Task: estimate the r2SCAN+rVV10 result for the reaction imidazole → N2C3H3* + H* (by N-H scission, opening one of the surface's Si-O bonds) on methylated a-SiO2 (SiOCH model) with 2.8 Si-CH3 and 1.4 OH per nm² (1.45 nm² cell) (remark: not checked against measurements; one patch of a glass that a learned potential made; the slab may have a lower form).
Answer: reaction energy before product desorption, relative to the separated reactants 0.91 eV

Task: estimate the r2SCAN+rVV10 result for the reaction MoO2Cl2 → MoO2Cl* + Cl* at a full inhibitor layer of trimethylamine (bound by NMe3 → C3H8N* + ½ H2; 3.3 per nm²) on Mo (110), bare (1.54 nm² cell) (remark: not checked against measurements).
Answer: reaction energy before product desorption, relative to the separated reactants -4.28 eV